Computed values

ThNi2(10-10)/Nb5Te4(110), lattice match 3 was studied in r2SCAN+rVV10, where its work of separation equals 2.08 J/m², its closest atomic contact across the interface equals 2.39 Å and its work function of ThNi2 minus that of Nb5Te4 equals 0.737 eV.
Within r2SCAN+rVV10, Fm-3m Pt(100) on Pnma FeB(001), fit 2 is found to have a work of separation of 5.29 J/m², a closest atomic contact across the interface of 2.04 Å and a work function of Pt minus that of FeB of 1.08 eV.
Within r2SCAN+rVV10, Cmcm TiSi2(021) on Pnma Sb2Se3(101) (remark: this method failed a lab check: work of separation) is found to have a work of separation of 1.01 J/m².
Within r2SCAN+rVV10, In(101)/Pd3S(001) is found to have a closest atomic contact across the interface of 2.63 Å.
Within r2SCAN+rVV10 with HSE06 band edges, the MgO2H2(0001)/Ga4GeO8(201) interface, lattice match 2 is found to have a valence band discontinuity ΔEv (positive if higher in MgO2H2) of 1.03 eV and a conduction band discontinuity ΔEc (positive if higher in MgO2H2) of 3.32 eV.
Within r2SCAN+rVV10, LaB6(111)/CoSi2(110), lattice match 3 is found to have a work of separation of 2.22 J/m², a closest atomic contact across the interface of 2.04 Å and a work function of LaB6 minus that of CoSi2 of -1.17 eV.
a Hf3Al electrode on amorphous HfO2 was studied in r2SCAN (remark: a learned potential made the glass), where its work function of the separated electrode equals 3.58 eV and its unrelaxed work of separation equals 3.46 J/m².
monolayer GeS on Cd(0001) was studied in r2SCAN+rVV10 with HSE06 band edges (remark: this method failed a lab check: a barrier's change between two contacts, against spectra), where its electron Schottky barrier equals 0.741 eV and its hole Schottky barrier equals 1.66 eV.
NiAl(110)/K3P(10-10) was studied in r2SCAN+rVV10, where its closest atomic contact across the interface equals 3.05 Å and its potential step due to the interface dipole equals 2.88 eV.
Pmc21 InGaN2(110) [wurtzite (10-10)] on Pmn21 Cu2CdSiSe4(110) was studied in r2SCAN+rVV10, where its work of separation equals 0.834 J/m², its closest atomic contact across the interface equals 1.88 Å and its potential step due to the interface dipole equals 0.118 eV.
P-62m Pd2Si(10-10) on P63/mmc SrCuAs(10-10) was studied in r2SCAN+rVV10, where its closest atomic contact across the interface equals 2.27 Å and its potential step due to the interface dipole equals 1.04 eV.
Within r2SCAN+rVV10 with HSE06 band edges, the MgPSe3(0001)/Al4C3(0001) interface is found to have a valence band discontinuity ΔEv (positive if higher in MgPSe3) of -1.99 eV and a conduction band discontinuity ΔEc (positive if higher in MgPSe3) of -1.13 eV.
Within r2SCAN+rVV10, P-6m2 LiPd(10-11) on Pnma YFeO3(110) (remark: this method failed a lab check: work of separation) is found to have a work of separation of 2.00 J/m².
Within r2SCAN, a Ta3Ir electrode on amorphous HfO2 (remark: a learned potential made the glass; this method failed a lab check: effective work function on HfO₂) is found to have an effective work function of 3.77 eV.
Within r2SCAN+rVV10, Al(110)/Y2BiO2(101) is found to have a work of separation of 1.17 J/m², a closest atomic contact across the interface of 1.80 Å and a work function of Al minus that of Y2BiO2 of 1.69 eV.
Within r2SCAN+rVV10, SrSn(010)/SrGeO3(11-1) (remark: this method failed a lab check: work of separation) is found to have a work of separation of 0.644 J/m².
Within r2SCAN+rVV10, MgPSe3(0001)/WSe2(0001) is found to have a work of separation of 0.270 J/m², a closest atomic contact across the interface of 3.64 Å and a potential step due to the interface dipole of -0.00797 eV.
Within r2SCAN+rVV10 with HSE06 band edges, the BiFeO3(11-20)/Ga2AsP(100) [zincblende (110)] interface is found to have a valence band discontinuity ΔEv (positive if higher in BiFeO3) of -2.09 eV and a conduction band discontinuity ΔEc (positive if higher in BiFeO3) of -0.466 eV.
Within r2SCAN+rVV10, ZnAl2O4(100)/Ge(100), lattice match 2 is found to have a work of separation of 1.83 J/m², a closest atomic contact across the interface of 1.84 Å and a potential step due to the interface dipole of 1.38 eV.
Im-3m Na(100) on P-62m CaAgAs(10-10) was studied in r2SCAN+rVV10 (remark: this method failed a lab check: work of separation), where its work of separation equals 1.12 J/m².
Within r2SCAN, an Au3Y electrode on amorphous HfO2 (remark: a learned potential made the glass; this method failed a lab check: effective work function on HfO₂) is found to have an effective work function of 3.78 eV.
Within r2SCAN+rVV10, RuO2(101)/monoclinic Al2O3(100) is found to have a closest atomic contact across the interface of 1.85 Å and a potential step due to the interface dipole of 0.204 eV.
the CaH2(001)/CsBr(110) interface, lattice match 2 was studied in r2SCAN+rVV10 with HSE06 band edges, where its valence band discontinuity ΔEv (positive if higher in CaH2) equals 1.43 eV and its conduction band discontinuity ΔEc (positive if higher in CaH2) equals -0.00861 eV.
Within r2SCAN+rVV10, Cu3Au(100)/Bi2TeO6(010) is found to have a closest atomic contact across the interface of 1.97 Å and a potential step due to the interface dipole of -1.06 eV.
Within r2SCAN+rVV10, TiSi2(010) (Fddd)/Ba5Nb4O15(0001) (remark: this method failed a lab check: work of separation) is found to have a work of separation of 1.14 J/m².
Within r2SCAN+rVV10, Pnma GeS(100) on C2/c Nb2O5(100) is found to have a work of separation of 0.366 J/m², a closest atomic contact across the interface of 2.08 Å and a potential step due to the interface dipole of 0.113 eV.
Within r2SCAN, a ScSr electrode on amorphous SiO2 (remark: a learned potential made the glass) is found to have an effective work function of 2.93 eV, a work function of the separated electrode of 2.49 eV and an unrelaxed work of separation of 3.58 J/m².
the Li(110)–Ti2N(101) interface was studied in r2SCAN+rVV10, where its work of separation equals 2.02 J/m², its work of adhesion (limited to the metal's work of cohesion) equals 1.10 J/m², its wetting angle θ equals 0 ° and its interfacial distance equals 1.75 Å.
Within r2SCAN+rVV10 with HSE06 band edges, the rhombohedral InSe(0001)/BaWO4(101) interface is found to have a valence band discontinuity ΔEv (positive if higher in InSe) of 1.21 eV and a conduction band discontinuity ΔEc (positive if higher in InSe) of -3.88 eV.
a LaTi electrode on amorphous Al2O3 was studied in r2SCAN (remark: a learned potential made the glass), where its work function of the separated electrode equals 2.75 eV and its unrelaxed work of separation equals 3.12 J/m².
P212121 Ag2GeO3(001) on I4/mmm Ca4Sb2O(001) was studied in r2SCAN+rVV10 with HSE06 band edges, where its valence band discontinuity ΔEv (positive if higher in Ag2GeO3) equals -1.32 eV and its conduction band discontinuity ΔEc (positive if higher in Ag2GeO3) equals -1.45 eV.
Within r2SCAN+rVV10 with HSE06 band edges, In2Se3-tet on PbI2 (remark: this method failed a lab check: barrier for holes) is found to have a valence band discontinuity ΔEv (positive if higher in PbI2) of -1.30 eV.